First-principles data

We ran SevenNet-l3i5+D3(BJ) (machine-learned potential) on a substitutional S impurity at the I site in matlockite-type BaFI (1 in 8) and found that its energy of substitution is 2.00 eV.
We ran PBEsol on a substitutional Ge impurity at the As site (site 1 of 6) in ordered Ga$_{0.875}$Al$_{0.125}$As (Pm, no. 6) (1 in 16) and found that its energy of substitution is 1.14 eV.
We ran optB88-vdW on a substitutional Ta impurity at the Mo site in ReO3-type MoO$_{3}$ (Pm$\bar{3}$m, no. 221) (1 in 8) (remark: doubtful: it includes the strain energy of another functional's geometry) and found that its energy of substitution is -2.02 eV.
When a substitutional Nb impurity at the Ti site in TiO$_{2}$ (I4/m, no. 87) (1 in 12) is calculated with revPBE (remark: doubtful: it includes the strain energy of another functional's geometry), the energy of substitution is 1.17 eV.
We ran rVV10 on a substitutional Al impurity at the Si site (site 4 of 4) in ordered Si$_{0.5}$Sn$_{0.5}$ (P1, no. 1) (1 in 16) (remark: doubtful: it includes the strain energy of another functional's geometry) and found that its energy of substitution is -0.24 eV.
When a substitutional C impurity at the N site (site 2 of 2) in BN (P$\bar{6}$m2, no. 187) (1 in 18) is calculated with PBEsol (remark: doubtful: it includes the strain energy of another functional's geometry), the energy of substitution is 4.57 eV.
When a substitutional Ge impurity at the In site (site 1 of 2) in InGa$_{2}$N$_{3}$ (P3m1, no. 156) (1 in 6) is calculated with LDA (remark: doubtful), the energy of substitution is -0.83 eV.
We ran LDA on a substitutional Si impurity at the As site (site 1 of 3) in ordered GaP$_{0.5}$As$_{0.5}$ (Pm, no. 6) (1 in 6) (remark: doubtful: it includes the strain energy of another functional's geometry) and found that its energy of substitution is 1.39 eV.
We ran LDA on a substitutional Ga impurity at the Ge site in ordered Si$_{0.875}$Ge$_{0.125}$ (P$\bar{4}$3m, no. 215) (1 in 4) (remark: doubtful) and found that its energy of substitution is 0.55 eV.
When a substitutional Sn impurity at the Al site (site 2 of 4) in ordered AlSe$_{0.75}$S$_{0.25}$ (P3m1, no. 156) (1 in 16) is calculated with PBE+D3 (remark: doubtful: it includes the strain energy of another functional's geometry), the energy of substitution is 1.73 eV.
When Si substituting for N (site 3 of 3) in Sc5InN6 (P-3m1) (1 in 18) is calculated with LDA (remark: doubtful: it includes the strain energy of another functional's geometry), the energy of substitution is 6.97 eV.
We ran PBEsol on Te substituting for Se in MnSe (R-3m) (1 in 14) and found that its energy of substitution is 0.78 eV.